DFT results

Calculations on a neutral Ag_Nb center in Ag3 Nb1 Se2 Te2 (Cmm2, No. 35) (32-atom cell, from the pure elements) with WC (remark: doubtful: it includes the strain energy of another functional's geometry) yield a formation energy of 4.3 eV.
With HSE, we obtain for a neutral As vacancy (next to 6 Fe and 3 Ni) in FeNiAs (P31m) (27-atom cell, from the pure elements) (remark: not the ground state; doubtful: it includes the strain energy of another functional's geometry) a formation energy of 2.0 eV.
With GGA-PBEsol, we obtain for a neutral Ba vacancy in Ba2ScPbO6 (Fm-3m) (30-atom cell, from the pure elements) a formation energy of 9.5 eV.
Calculations on a neutral Zr vacancy (next to 4 S and 2 Se) in Hf2Zr2S3Se5 (P1) (24-atom cell, from the pure elements) with DFT-LDA (remark: doubtful: it includes the strain energy of another functional's geometry) yield a formation energy of 6.9 eV.
With GGA-PBEsol, we obtain for a neutral Vac_Tb center in TbRh3B (terbium rhodium boride) (Pm-3m, No. 221) (35-atom cell, from the pure elements) a formation energy of 6.2 eV.
Calculations on a neutral Hf_Y center in Y2HfN3 (yttrium hafnium nitride) (I4/mmm, No. 139) (30-atom cell, from the pure elements) with GGA-PBEsol yield a formation energy of -0.1 eV.
With r²SCAN, we obtain for a neutral Li_i center in Sr2IrPdO6 (strontium iridium palladium oxide) (P-1, No. 2) (30-atom cell, from the pure elements) a formation energy of -2.7 eV.
With r²SCAN, we obtain for a neutral Ge_Sn center (site 2 of 3) in Ge3 Se5 Sn3 Te1 (P3m1, No. 156) (36-atom cell, from the pure elements) a formation energy of 0.4 eV.
Calculations on a neutral Hf_Sb center in As1 Hf1 Sb1 Zr1 (P-3m1, No. 164) (32-atom cell, from the pure elements) with optB88-vdW (remark: doubtful: it includes the strain energy of another functional's geometry) yield a formation energy of 4.5 eV.
Calculations on a neutral Vac_Ir center (site 2 of 3) in Mo2Ir5Pt intermetallic (Amm2, No. 38) (32-atom cell, from the pure elements) with HSE (remark: doubtful: it includes the strain energy of another functional's geometry) yield a formation energy of 2.3 eV.
With r²SCAN, we obtain for a neutral Ti_Zn center in Ti2Rh9Zn intermetallic (P4/mmm, No. 123) (48-atom cell, from the pure elements) a formation energy of -2.2 eV.
With PET-MAD-S 1.6 (machine-learned potential), we obtain for a neutral Ga_Sb center in Ga2 In3 P4 Sb1 (P1, No. 1) (40-atom cell, from the pure elements) a formation energy of 1.4 eV.
With GGA-PBEsol, we obtain for a neutral La-on-Au antisite in LaAuGa2 (R-3m) (32-atom cell, from the pure elements) a formation energy of 1.8 eV.
Calculations on a neutral Vac_In center (site 7 of 8) in In8 P7 Sb1 (R3m, No. 160) (48-atom cell, from the pure elements) with PBEsol+D3 (remark: doubtful: it includes the strain energy of another functional's geometry) yield a formation energy of 1.3 eV.
Calculations on a neutral Vac_Sn center (site 2 of 5) in Ge4 Si1 Sn5 (Cm, No. 8) (30-atom cell, from the pure elements) with HSE (remark: doubtful: it includes the strain energy of another functional's geometry) yield a formation energy of 2.1 eV.
With GGA-PBEsol, we obtain for a neutral Vac_Mg center (14-fold site) in Mg4Pd3Au intermetallic (R-3m, No. 166) (32-atom cell, from the pure elements) a formation energy of 2.5 eV.
With r²SCAN, we obtain for a neutral La_Ga center in LaIr2Ga2 intermetallic (I4/mmm, No. 139) (25-atom cell, from the pure elements) a formation energy of 2.2 eV.
Calculations on a neutral Vac_Al center (site 3 of 3) in Sr2CaAl9 intermetallic (R-3m, No. 166) (48-atom cell, from the pure elements) with GGA-PBEsol yield a formation energy of 1.0 eV.
With PET-OMat-S (machine-learned potential), we obtain for a neutral Zr vacancy in Sc2ZrS3 (P63/mmc) (36-atom cell, from the pure elements) a formation energy of 0.6 eV.
Calculations on a neutral Hf vacancy (3-fold site) in Hf4GaN2 (P21/m) (28-atom cell, from the pure elements) with vdW-DF2 (remark: doubtful: it includes the strain energy of another functional's geometry) yield a formation energy of 0.8 eV.
With PET-OMat-S (machine-learned potential), we obtain for a neutral Sr vacancy in Sr2Ir2O7 (Fd-3m) (44-atom cell, from the pure elements) a formation energy of 7.8 eV.
Calculations on a neutral O_i center in Ta2NbN3 (tantalum niobium nitride) (P6_3/mmc, No. 194) (48-atom cell, from the pure elements) with HSE (remark: doubtful: it includes the strain energy of another functional's geometry) yield a formation energy of 2.2 eV.
With GGA-PBEsol, we obtain for a neutral Vac_Se center in Cd1 S3 Se1 Zn3 (Pma2, No. 28) (32-atom cell, from the pure elements) a formation energy of 2.9 eV.
Calculations on a neutral Vac_Hg center in Mg3HgS4 (magnesium mercury sulfide) (Cmmm, No. 65) (32-atom cell, from the pure elements) with PET-OMat-S+D3(BJ) (machine-learned potential) yield a formation energy of 1.7 eV.